First-principles data

Sc3NiZn2(0 1 0) slab (Cmmm, No. 65), 13.7 Å film by WC (remark: doubtful) → density of states within about 0.2 eV of the Fermi level 0.805 states/eV per atom
YRh2Zn2(1 0 1) slab (P4/mbm, No. 127), 11.2 Å film by HISS (remark: doubtful: it includes the strain energy of another functional's geometry) → surface energy 1.14 J/m2
SrPt2Cd4 (P42/mnm), neutral Sr vacancy, 28-atom cell by r2SCAN+SOC → density of states within about 0.4 eV of the Fermi level 0.367 states/eV per atom
CaGeO3 perovskite (Pnma), Pt substituting for Ca, 1 in 8 by PBEsol → substitution energy 8.41 eV
PaCl4(0 0 1) slab (I4_1/amd, No. 141), 7.5 Å film by HSE06 → magnetic moment 0.20 μB/atom
Ba4Cu4TeSSe4 (P-1) by HSE06 (remark: doubtful: the cell and its end members may not have kept one structure) → energy of mixing from Ba2Cu2SSe2 and Ba2Cu2TeSe2 in the C2/m structure 19.88 meV/atom
B8 AlP, iridium-on-aluminum substitution, 4.17% Ir by r2SCAN → density of states within about 0.4 eV of the Fermi level 0.122 states/eV per atom
ordered AlP0.2As0.4Sb0.4 (R3m, No. 160), neutral aluminum vacancy (site 4 of 5), 70-atom cell by r2SCAN → mean outward shift of the defect site's first shell of neighbours 0.042 Å, largest shift of a host atom 0.170 Å